DFT results

## monoclinic Zn3P2O8 (C2/c, no. 15)
HSE06@PBE results
calculated band gap: 5.31 eV

## SnBiSbTe4, two-dimensional crystal, uniaxial ΔL/L_0 = +2% along the in-plane direction orthogonal to a shortest lattice vector
HSE06@PBE results
electron affinity: 4.35 eV

## trigonal Hf4ZrTa5Si6 (P3, no. 143), (0001) biaxial strain, ε = +3.6%
DFT (PBEsol) results
density of states within about 0.4 eV of the Fermi level: 0.637 states/eV per atom
energy relative to the unstrained cell: 52.20 meV/atom
mean in-plane stress, positive in tension: 12.90 GPa

## monoclinic HfZr3O8 (C2/m, no. 12), pressure: 4 GPa
DFT (LDA) results
mean electron effective mass: 0.72 m_e